DFT results

With DFT-PBEsol, we obtain for the neutral gallium vacancy (V_{Ga}) in wurtzite gallium mononitride (space group P6_3mc, #186) (36-atom simulation cell) (remark: doubtful: the moment doesn't fit the electron count, so bands are partly filled on this k-mesh) a total magnetic moment per cell of 1.404 Bohr magnetons and a max. atomic spin moment m_s of 0.456 Bohr magnetons.
Calculations on monoclinic Fe5Co2Pt2Ni (space group P2/m, #10) with DFT-PBEsol yield a volume of 12.0 Å³ per atom.
With DFT-PBE, we obtain for monoclinic Ga3AlAs3N (space group Pm, #6) (remark: doubtful: it includes the strain energy of another functional's geometry) a formation energy per atom of -0.29 eV/atom.
With PET-OMat-S (machine-learned potential), we obtain for beta-cobalt monoaluminide (110) (6.0 Å slab) a surface energy σ of 2.10 J/m².
Calculations on tetragonal CuAgIn2Se4 (space group I-4, #82) with DFT-PBE yield a volume of 27.1 Å³ per atom.
Calculations on LaMn2Ir2As12 (space group C2/m) with DFT-PBE yield a length of lattice vector a of 12.06 angstrom, a b-axis length of 8.544 angstrom, a unit cell dimension c of 8.524 angstrom, a theoretical density of 8.186 g/cm3, an average nearest-neighbor distance ⟨d_NN⟩ of 2.448 angstrom and a lattice parameter β (conventional cell) of 134.9 degrees.
Calculations on cubic Ba2AgSb (110) (space group Fm-3m, #225) (8.7 Å slab) with PW91 (remark: doubtful: it includes the strain energy of another functional's geometry) yield a surface energy σ of 0.41 J/m².
Calculations on indium on the germanium site (In_{Ge}) in rhombohedral GST-124 (space group R-3m, #166) (substituted fraction x = 1/4) with rev-vdW-DF2 yield a density of states within about 0.4 eV of the Fermi energy of 0.448 states/eV per atom.
Calculations on neutral interstitial tellurium (Te_{i}) in rhombohedral GeSb2Se2Te2 (space group R3m, #160) (28-atom host supercell, chemical potentials taken from the elemental phases) with DFT-PBE (remark: doubtful: it includes the strain energy of another functional's geometry) yield a ΔE_f of 2.57 eV.
With optB88-vdW, we obtain for rock salt scandium monosulphide (space group Fm-3m, #225) a density of states within about 0.4 eV of the Fermi energy of 0.541 states/eV per atom.
Calculations on the (110) surface of Hf5C2N3 (space group I4/mmm) (9.1 Å film) with DFT-PBE yield a density of states within about 0.2 eV of the Fermi energy of 0.194 states/eV per atom.
With revTPSS, we obtain for a sheet of P an EA of 4.27 eV.